First-principles data

Crystal	Space group	System	Functional	Remark	Formation energy per atom [eV per atom]	measured
MgSiO3	C2/m	-	LDA	doubtful: it includes the strain energy of another functional's geometry	-3.01	MgSiO3 (enstatite (orthorhombic), Pbca): formation enthalpy -1546.8 kJ/mol (298.15 K)
AlInO3	#161	-	RPBE	doubtful: it includes the strain energy of another functional's geometry	-1.99	-
SbNbSe4	#10	free-standing 2D crystal, 1L	PBE+D3(BJ)	-	-0.37	-
Co2SbAsS2	#4	-	PW91	doubtful: it includes the strain energy of another functional's geometry	-0.40	-
GaAgSeTe	#156	-	GGA-PBE	-	-0.16	-
ZnAu	#194	-	GGA-PBEsol	-	-0.12	ZnAu (Pm-3m): formation enthalpy -46.1 kJ/mol, or -0.239 eV/atom (298 K)
ordered In0.6Ga0.4As0.6Sb0.4	#160	-	PET-OMat-S+D3(BJ) (machine-learned potential)	-	-0.11	-
Ag2Mg	#227	-	LDA	-	-0.11	-
Pt3W	#139	-	GGA-PBE	-	-0.25	-
Bi2BrCl5	-	sheet	GGA-PBEsol	-	-1.00	-
TaNbN2	P-6	-	GGA-PBEsol	-	-1.37	-
ordered Ba4BiAs0.5P0.5	#38	-	MACE-MPA-0 (machine-learned potential)	-	-0.75	-